First-principles data

Calculations on the aqueous half-reaction [Cu(CH4N2S)(H2O)5]²⁺ + e⁻ ⇌ [Cu(CH4N2S)(H2O)3]⁺ + 2 H2O (ligand, in any protonation state: thiourea) with r2SCAN-D4/SMD//B3LYP-D4 with no outer waters and a literature proton hydration energy (remark: the same calculation in ωB97M-V/SMD missed its lab check; the method's mean absolute error on like measurements is 0.26 V; a structure keeps a stray imaginary mode) yield a standard reduction potential vs SHE of 0.64 V.

Calculations on an interstitial O2 molecule in amorphous Ga-Zn oxide (Ga:Zn = 2:1) (charge -1, as a superoxide ion, with O bonded to Zn at 2.05 Å, and O bonded to Ga at 2.09 Å) with r²SCAN (remark: a learned potential made the glass) yield a O-O bond length of 1.329 Å, a highest harmonic wavenumber of the defect's atoms, with the host held of 1176 cm-1 and a mean Bader charge of that O of -0.40 e.

With transition-state theory on optB86b-vdW on rev-vdW-DF2 geometries, we obtain for He/1H-TaS₂ (one He atom, pristine free-standing monolayer) (remark: not checked against measurements; rough, by a factor of ten or more; no tunnelling) a log10 of the rate of crossing the barrier through the sheet in s⁻¹ (per opening, from the gas at 1 bar, 25 °C) of -48.6 and a log10 of the rate of crossing the barrier through the sheet in s⁻¹ (per opening, from the gas at 1 bar, 400 °C) of -17.8.

With HSE06, we obtain for V_O in a-In-Ga-Zn-O (In:Ga:Zn = 1:3:6) (154-atom sample no. 6) (remark: a learned potential made the glass; not checked against measurements; the RPA puts such levels lower in energy) a transition level below conduction band (+2/0, between each charge's most stable site) of 0.03 eV.

Calculations on a ferroelectric Pca2_1 Hf₀.₅Zr₀.₅O₂(001) film sandwiched between Ti-terminated TiN(111) electrodes under short-circuit conditions (8 cation planes thick, ordered alloy, rock-salt TiN strained to fit the film, abrupt single-domain model, polarization counted from cubic fluorite, with 1/2 O removed for each outermost cation at its top interface) with TASK on r2SCAN+rVV10 geometries (remark: not checked against measurements) yield a difference between the polarities in the two interfaces' mean electron barrier (polarized up minus down) of -0.02 eV.

Calculations on dissociation of adsorbed SiI₃OC(CH₃)(CHC(CH₃)(O)) into adsorbed acetylacetonate (acac) and adsorbed SiI₃ on the Co/Si-terminated (100) surface of CoSi (acac: acetylacetonate) with optB88-vdW//rev-vdW-DF2 (remark: not checked against measurements; a lower, chelated state may have been missed) yield a reaction energy (each species adsorbed separately) of -1.11 eV.

Calculations on a free-standing (-101) film of 8 cation layers cut from monoclinic (P21/c) Hf0.5Zr0.5O2 (Hf and Zr in alternate planes, with 1 HF taken up on each face per 35 Å² cell) with r2SCAN on r2SCAN+rVV10 geometries (remark: not checked against measurements) yield a surface energy (mean of both faces, relative to the crystal and free HF at 0 K) of 0.39 J/m2, an energy relative to the bulk monoclinic (P21/c) phase and free HF at 0 K of 106.3 meV per cation and an energy change from the bare film (per HF taken up, negative if favorable) of -2.490 eV.

With r²SCAN, we obtain for hafnium on a tungsten site at a coherent twin boundary (CTB) on (112) in W (Im3̄m) a Bader charge of Hf (on the site nearest the fault plane) of 1.34 e, a distance from Hf to its nearest atom (on the site nearest the fault plane) of 2.797 Å, a Bader charge of Hf (far from the fault) of 1.31 e, a distance from Hf to its nearest atom (far from the fault) of 2.784 Å and a relaxation volume (far from the fault) of 3.6 Å³.

With r2SCAN+rVV10, we obtain for a surface O atom (bonded to 3 Zr, and to Hf of the adsorbate; 0.2 Å below the adsorbate-free surface's top heavy atom) beside the adsorbed product of the step HfCl4 → HfCl3* + Cl* on pristine monoclinic ZrO₂(1̄11) (coverage 0.75 per nm²) (remark: the product may have lower forms) a shortest bond length O-Zr of 2.15 Å, a longest bond length O-Zr of 2.55 Å and a bond length O-Hf (to the adsorbate) of 2.01 Å.

Calculations on SiF₂I₂/NiSi₂(111) (Si-terminated) with rev-vdW-DF2 yield a F-Si bond length within the adsorbate of 1.59 Å and a Si-I bond length within the adsorbate of 2.43 Å.

Calculations on Ni on Ge's site in zinc-blende GeSi (F-43m) with HSE06 (remark: a further charge may be stable; this method missed its lab check) yield a highest stable charge of 0.00 e.

With ωB97M-V/SMD//B3LYP-D4, we obtain for the first saddle point along the path for aqueous-phase Si–N cleavage by HF₂⁻ in a Si(NHSiH₃)₂(NH₂)–NHSiH₃ cluster representing silicon nitride (3 further explicit waters, etchant at 1 mol/L, associative path; at this point: Si-F forms) a Si-N Wiberg bond order (bond to the leaving group) of 0.82, an intrinsic atomic orbital charge on the central Si of 1.75 e, an intrinsic atomic orbital charge on the leaving N of -1.17 e and a Si-F Wiberg bond order (forming bond) of 0.14.

With r2SCAN+rVV10, we obtain for SiH₂I₂ on clean anatase TiO₂(101) (coverage 0.86 per nm², intact) (remark: at best metastable, as a reacted form is lower in r2SCAN+rVV10) a deformation energy of the surface of 0.05 eV, a deformation energy of the adsorbate of 0.01 eV, an interaction energy of the deformed adsorbate and surface of -0.95 eV, a nonlocal dispersion term of the adsorption energy of -0.43 eV, a zero-point energy change on adsorption of 0.01 eV and a highest harmonic wavenumber of the adsorbate of 2284 cm-1.

With r2SCAN-D4//ωB97X-D3(BJ), we obtain for the dipolar dissociation (DD) channel e⁻ + AsH₂Br → H⁻ + [AsHBr]⁺ + e⁻ (gas phase) (remark: not checked against measurements) a thermochemical threshold energy at 0 K of 11.04 eV.

Calculations on Ru(Me-amd)2 adsorbed on Ru/Si-terminated CsCl-type RuSi(110) (Me-amd: N,N'-dimethylacetamidinate) with optB88-vdW//rev-vdW-DF2 (remark: the same calculation in rev-vdW-DF2 missed its lab check) yield a formation energy (against Ru(s), CH4(g), NH3(g) and H2(g)) of 6.86 eV.

With RPBE ΔSCF on r2SCAN+rVV10 geometries, we obtain for an N atom (bonded to H and 2 C, and to Rh of the surface) of intact adsorbed HNMe2 on clean Rh(111) (coverage 1.01 per nm²) (remark: not checked against measurements) a core-level N 1s binding-energy shift (relative to N bonded to H and 2 C in gaseous HNMe2, after adding the adsorbate-free surface's work function) of 0.06 eV.

With ωB97M-V//ωB97X-D3(BJ), we obtain for the gas-phase ion-pair formation e⁻ + ZnH(NHtBu) → ZnH⁻ + NHtBu⁺ (rearranged) + e⁻ (remark: not checked against measurements) a thermochemical threshold energy at 0 K of 7.45 eV.

Calculations on the aqueous cleavage of the Si-N bond of Si(NH2)3-NHSi(OH)3 (a cluster model of silicon nitride) by F⁻ (3 further explicit waters, etchant at 1 mol/L, associative path) with r2SCAN-D4/SMD//B3LYP-D4 (remark: this method missed its lab check; the change with temperature is unreliable; ωB97M-V's Si-N barriers are far below those from measured etch rates) yield a log10 of the Eyring rate per bond in s⁻¹ (80 °C, 1 mol/L of etchant) of 4.7.

Calculations on Zn-substituted rutile TiO₂ (16-f.u. supercell, 1 Zn_Ti, 1 oxygen vacancy) (lowest arrangement found, stress-free, space group Cm) with r2SCAN+rVV10 (remark: not checked against measurements) yield a share of O in the valence band edge of 0.98, a share of Ti in the conduction band edge of 0.95 and a share of O in the conduction band edge of 0.05.

Calculations on the reaction MoO(NH3)Cl2* → MoO(NH2)Cl2* + H* on Mo/N-terminated β-Mo2N(001) with rev-vdW-DF2 (remark: this method missed its lab check) yield an activation barrier from the adsorbed reactant of 0.69 eV.

With optB88-vdW//rev-vdW-DF2, we obtain for Ru(CH₃CH(CH₂)CH₃)Cl₃* → RuCl₃* + CH₃CH(CH₂)CH₃* on the Al-terminated RuAl(100) surface (remark: this method puts whole depositions too far uphill; a bond is so stretched that an adsorbate may be little more than its pieces) a reaction energy (each species adsorbed separately) of 0.23 eV.

Calculations on gaseous Ni(CNMe) (name: (methyl isocyanide)nickel) with ωB97M-V//ωB97X-D3(BJ) (remark: spin-contaminated) yield a Ni 4s share of the extra electron's orbital in the relaxed anion of 47 %, a Ni 3d share of the extra electron's orbital in the relaxed anion of 10 %, a C 2s share of the extra electron's orbital in the relaxed anion of 8 %, a share of the extra electron's orbital in the relaxed anion that lies outside the free atoms' occupied shells of 33 % and a root-mean-square radius of the extra electron's orbital in the relaxed anion of 2.3 Å.

Calculations on AlMe2Cl adsorbed on bare Ge(100), with buckled dimers (p(2×2)) (coverage 0.78 per nm², reacted: split into AlCH3Cl (on Ge) and CH3 (on Ge), 1 Al-C bond opened) with HSE06-D3//r2SCAN+rVV10 (remark: the same calculation in r2SCAN+rVV10 missed its lab check; counts from the monomer, though the vapour can be largely dimers; other products may be lower) yield a reactive adsorption energy from the gas (negative if exothermic) of -2.03 eV.

With r2SCAN+SOC, we obtain for Ni3In2S2 (R-3m) (r2SCAN structure) a product ρλ of resistivity and mean free path (constant mean free path, along a) of 16.9 ×10⁻¹⁶ Ω m², a product ρλ of resistivity and mean free path (constant mean free path, along c) of 38.1 ×10⁻¹⁶ Ω m² and a product ρλ of resistivity and mean free path (constant mean free path, from the conductivity's mean over directions) of 20.7 ×10⁻¹⁶ Ω m².